{"compound": "W growth on W(110) by thermal ALD, half-cycle A: WF6, half-cycle B: SiH4", "system": "doses: 10 Pa for 2 s then 100 Pa for 10 s, with 5 s purges", "method": "a mean-field microkinetic model on RPBE//rev-vdW-DF2 (worse than guessing on published processes)", "remark": "this model missed its lab check; some by-products' volatility is assumed; self-limited growth", "net W deposition per ALD cycle at 200 °C [atoms/nm²]": 10, "net W deposition per ALD cycle at 300 °C [atoms/nm²]": 9.8, "net W deposition per ALD cycle at 400 °C [atoms/nm²]": 8.2}